First-principles data

AM05 gives a neutral Ga-on-Ag antisite in Mg6Ag2Ga in P-3m1 (36-atom cell) a density of states N(E) averaged over approximately E$_F$ ± 0.4 eV of 0.317 states/eV per atom.

GFN1-xTB (tight binding) predicts that the point defect Cl$_{\mathrm{S}}$ in titanium(III) sulfide (Ti$_2$S$_3$) in R-3 (1/18 substitution) has a density of states N(E) averaged over approximately E$_F$ ± 0.4 eV of 2.577 states/eV per atom.

HSE predicts that the point defect Sn$_{\mathrm{Ge}}$ (next to 3 Cu and 6 Sc) in ScCuGe in P31m (1/9 substitution) has a density of states N(E) averaged over approximately E$_F$ ± 0.4 eV of 0.128 states/eV per atom.

optB88-vdW gives NbW$_3$SSe$_7$ in Pm a density of states N(E) averaged over approximately E$_F$ ± 0.4 eV of 0.350 states/eV per atom.

GGA-PBEsol gives the point defect Sn$_{\mathrm{Ni}}$ in nickel diselenide (NiSe$_2$) in I4$_1$/amd (1/8 substitution) a density of states N(E) averaged over approximately E$_F$ ± 0.4 eV of 0.471 states/eV per atom.

r²SCAN predicts that the neutral point defect v$_{\mathrm{V}}$ in V$_2$MoCr in P4/mmm (32-atom supercell) has a density of states N(E) averaged over approximately E$_F$ ± 0.4 eV of 0.898 states/eV per atom.

r2SCAN+SOC predicts that Ta$_3$Nb$_5$As$_3$P$_5$ in Cm has a density of states N(E) averaged over approximately E$_F$ ± 0.4 eV of 0.201 states/eV per atom.

DFT-LDA gives HfNiAl$_5$ in P4/mmm a density of states N(E) averaged over approximately E$_F$ ± 0.4 eV of 0.384 states/eV per atom.

GGA-PBEsol gives the neutral point defect H$_{\mathrm{i}}$ in Sc$_2$Pd$_8$Te in P4/mmm (33-atom supercell) a density of states N(E) averaged over approximately E$_F$ ± 0.4 eV of 0.271 states/eV per atom.

GGA-PBEsol predicts that Cs8Rb2KNaAs4 in Imm2 (remark: doubtful: the average over energy may be far from the value at the Fermi level itself, and can even change the other way) has a density of states N(E) averaged over approximately E$_F$ ± 0.4 eV of 0.576 states/eV per atom.

r²SCAN predicts that the point defect In$_{\mathrm{Zn}}$ (next to 4 Ir and 6 Zn) in LaIr$_4$Zn$_8$ in C2/m (1/16 substitution) has a density of states N(E) averaged over approximately E$_F$ ± 0.4 eV of 0.405 states/eV per atom.

rMS-RPBEl predicts that RhZnSb in F-43m has a density of states N(E) averaged over approximately E$_F$ ± 0.4 eV of 0.540 states/eV per atom.

N12 gives the neutral point defect Pt$_{\mathrm{Mo}}$ in W$_2$Mo$_2$Ir$_3$Pt in Pmm2 (32-atom supercell) a density of states N(E) averaged over approximately E$_F$ ± 0.4 eV of 0.616 states/eV per atom.

HSE predicts that the neutral point defect V$_{\mathrm{P}}$ (site 2 of 3) in Sr$_2$AgCu$_3$P$_4$ in P-4m2 (30-atom supercell) has a density of states N(E) averaged over approximately E$_F$ ± 0.4 eV of 0.277 states/eV per atom.

HSE gives the neutral point defect V$_{\mathrm{Y}}$ (next to 4 Pt and 8 Si) in Y$_2$PtSi$_3$ in Fmmm (24-atom supercell) a density of states N(E) averaged over approximately E$_F$ ± 0.4 eV of 0.251 states/eV per atom.

r²SCAN predicts that Mn substituting for Ti in TiNi2Al3 in P4/mmm (1 in 4) has a density of states N(E) averaged over approximately E$_F$ ± 0.4 eV of 0.467 states/eV per atom, a spin polarization near the Fermi level of -1.44 %, a net spin magnetisation per cell of 2.811 μB and a maximum local spin moment of 3.310 μB.

HSE gives Pt$_2$Ni$_3$CuAl$_6$ in Amm2 a density of states N(E) averaged over approximately E$_F$ ± 0.4 eV of 0.229 states/eV per atom.

r2SCAN+SOC predicts that the point defect Al$_{\mathrm{Pt}}$ (site 2 of 4) in Pt$_9$Zn$_2$Sn in P4/mmm (1/18 substitution) has a density of states N(E) averaged over approximately E$_F$ ± 0.4 eV of 0.536 states/eV per atom.

HSE gives the neutral point defect N$_{\mathrm{i}}$ in Mg$_2$TiSn in P4/mmm (32-atom supercell) a density of states N(E) averaged over approximately E$_F$ ± 0.4 eV of 0.481 states/eV per atom.

r²SCAN predicts that BaInAs in Pnma has a density of states N(E) averaged over approximately E$_F$ ± 0.4 eV of 0.178 states/eV per atom.

HSE12s gives a neutral Ta-on-Ru antisite in Ta3Ru in Fm-3m (32-atom cell) a density of states N(E) averaged over approximately E$_F$ ± 0.4 eV of 0.590 states/eV per atom.

HSE predicts that anti-CdCl2-type diyttrium carbide has a density of states N(E) averaged over approximately E$_F$ ± 0.4 eV of 0.532 states/eV per atom.

r²SCAN predicts that the point defect Pd$_{\mathrm{Cu}}$ in Pt$_3$AgCu$_2$Al$_2$ in Pmmm (1/8 substitution) has a density of states N(E) averaged over approximately E$_F$ ± 0.4 eV of 0.231 states/eV per atom.

BEEF-vdW predicts that C substituting for N in Zr2VPdN in P4/mmm (1 in 6) (remark: doubtful: the cells may be in different spin or electronic states, so their differences needn't come from the stated change) has a density of states N(E) averaged over approximately E$_F$ ± 0.4 eV of 0.786 states/eV per atom and a net spin magnetisation per cell of 6.514 μB.